Computed values

Crystal & Symmetry & Functional & Result \\
\hline
barium cerium oxide Ba3Ce2O7 & Cmc21 & r²SCAN & electronic part of the relative permittivity (εel) 4.54; min ω_opt(Γ) 56 cm^-1; frequency of the highest optical mode at the Γ point (LO–TO splitting included) 663 cm^-1; mean wavenumber of the polar vibrational modes 131 cm^-1 \\
paraelectric PbBi2Ta2O9 & - & r²SCAN & theoretical density 9.91 g cm⁻³; energy relative to competing phases 29 meV/atom; cohesive energy Ec 5.73 eV atom⁻¹ \\